## intermetallic Ru6Pt(0001) surface (space group R-3m), 15.4 Å thick layer
r²SCAN+SOC results
work function Φ: 5.1 eV

## intermetallic V6Mo2Mn(010) surface (space group C2/m), 6.4 Å thick layer
r²SCAN+rVV10 results
work function Φ: 5.0 eV

## barium gold arsenide BaAu4As2 (space group C2/m), (100) facet, 12.0 Å thick layer
PBEsol results
work function Φ: 3.7 eV

## Ta2WC3 (space group I4/mmm), (001) surface, 13.2 Å film
PBEsol results
work function Φ: 4.0 eV

## intermetallic Co3Pt3Ni(11-20) surface (space group R3m), 5.3 Å thick layer
PBEsol results
work function Φ: 5.0 eV

## Ti2NbCN2(110) surface (space group I4mm), 10.7 Å thick layer
TASK results
work function Φ: 2.4 eV

## intermetallic Ta3Nb4Rh(110) surface (space group P4/mmm), 11.5 Å thick layer
PBEsol results
work function Φ: 4.6 eV

## Ru2CoAl3 (space group P4/nmm), (100) surface, 6.2 Å film
PBEsol results
work function Φ: 4.8 eV